Computed values

Task: estimate the HSE06 result for Al on Ga's site next to a vacancy of Ga in InGaZnO4 (space group P2/m) (an ordered alloy) (remark: the host may rearrange around Al_Ga–v_Ga(0); Al_Ga–v_Ga can rearrange into a lower defect; shallow levels aren't counted).
Answer: highest stable charge state q$_{max}$ 0 e

Task: estimate the r2SCAN result for the (0001) surface of HoNiAl (space group P-62m) (ending in Ho3Ni over Ni2Al3 and, on the other side, ending in Ni2Al3 over Ho3Ni).
Answer: average surface energy 1.70 J m-2 and directionally averaged mean tensile surface stress f 1.2 N/m